Simulation summary

A surface Al atom (bonded to 3 O and H; 0.4 Å above the adsorbate-free surface's top heavy atom) beside intact adsorbed SiH3Cl on bare α-Al2O3(0001) (coverage 0.73 per nm²) was studied in PBEsol ΔSCF on r2SCAN+rVV10 geometries (remark: its lab check passed, but had no case like this; partly dissociated, with a bond stretched by over 18%; its calibration, in a metal, may not carry over; at best metastable, as a reacted form is lower; a bond of the surface opens), where its core-level Al 2p3/2 binding energy (from the vacuum level of the adsorbate-free surface, calibrated to one measured line) equals 78.91 eV.